{"compound": "Fe3Co2Ni", "space_group": "P4/mmm, #123", "system": "neutral Fe_Ni center, 24-atom host supercell", "method": "DFT (PBEsol)", "remark": "doubtful: the result may have an error that comes from the set-up or the analysis", "average outward breathing displacement of the defect's nearest neighbours [angstrom]": 0.001}
{"compound": "CoNiSi4", "space_group": "P4/mmm, #123", "system": "neutral V_Si center, 24-atom host supercell", "method": "DFT (PBE)", "average outward breathing displacement of the defect's nearest neighbours [angstrom]": -0.004, "max. displacement of host atoms [angstrom]": 0.053}
{"compound": "PtAu", "space_group": "R-3m", "system": "neutral Pt vacancy, 32-atom cell", "method": "r2SCAN meta-GGA", "average outward breathing displacement of the defect's nearest neighbours [angstrom]": -0.036, "max. displacement of host atoms [angstrom]": 0.098}
{"compound": "ordered Ga0.5Al0.5P", "space_group": "P3m1, #156", "system": "neutral V_Ga center (site 2 of 3), 36-atom host supercell", "method": "DFT-LDA", "average outward breathing displacement of the defect's nearest neighbours [angstrom]": -0.215, "max. displacement of host atoms [angstrom]": 0.244}
{"compound": "Bi2Te2Se", "space_group": "R-3m, #166", "system": "neutral V_Te center, 35-atom host supercell", "method": "PBE+D3(BJ)", "average outward breathing displacement of the defect's nearest neighbours [angstrom]": -0.182, "max. displacement of host atoms [angstrom]": 0.219}
{"compound": "AgCuIn4", "space_group": "I422, #97", "system": "neutral In_Cu center, 24-atom host supercell", "method": "r2SCAN meta-GGA", "average outward breathing displacement of the defect's nearest neighbours [angstrom]": 0.135, "max. displacement of host atoms [angstrom]": 0.154}
{"compound": "Si2Ge5C", "space_group": "P3m1, #156", "system": "neutral V_C center, 32-atom host supercell", "method": "DFT (PBEsol)", "average outward breathing displacement of the defect's nearest neighbours [angstrom]": -1.121, "max. displacement of host atoms [angstrom]": 1.121}
{"compound": "Ge2Si", "space_group": "Pmn2_1, #31", "system": "neutral Si_Ge center (next to 4 Ge), 24-atom host supercell", "method": "r2SCAN meta-GGA", "average outward breathing displacement of the defect's nearest neighbours [angstrom]": -0.039, "max. displacement of host atoms [angstrom]": 0.042}
{"compound": "CaPt3O4", "space_group": "Pm-3n, #223", "system": "neutral V_O center, 32-atom host supercell", "method": "DFT (PBE)", "average outward breathing displacement of the defect's nearest neighbours [angstrom]": -0.261, "max. displacement of host atoms [angstrom]": 0.261}
{"compound": "Ga6AsSb5", "space_group": "Pm, #6", "system": "neutral V_Ga center (site 2 of 6), 24-atom host supercell", "method": "DFT (PBEsol)", "average outward breathing displacement of the defect's nearest neighbours [angstrom]": -0.282, "max. displacement of host atoms [angstrom]": 0.397}
{"compound": "ordered Mg0.75Zn0.25Se", "space_group": "R-3m, #166", "system": "neutral Mg_Zn center, 32-atom host supercell", "method": "DFT (PBEsol)", "average outward breathing displacement of the defect's nearest neighbours [angstrom]": 0.044, "max. displacement of host atoms [angstrom]": 0.045}
{"compound": "rutile-type silicon(IV) oxide", "system": "neutral V_Si center, 48-atom host supercell", "method": "DFT (PBEsol)", "average outward breathing displacement of the defect's nearest neighbours [angstrom]": 0.117, "max. displacement of host atoms [angstrom]": 0.147}